Compound & Symmetry & Method & Density of states at the Fermi energy [per eV per atom] \\
\hline
Y$_{4}$FeIn & C2/c, monoclinic & DFT (r2SCAN) & 0.74 \\